Computed values

| formula | symmetry | functional | result |
|---|---|---|---|
| hexagonal As2Si3O9 | P63/m, #176 | PBE+D3(BJ) | computed direct band gap 5.016 eV |
| rhombohedral Li2MgC2O6 | R-3, #148 | PBE | average high-frequency dielectric constant 2.602; n_avg (long-wavelength limit, mean over directions) 1.613; ne − no -0.170 |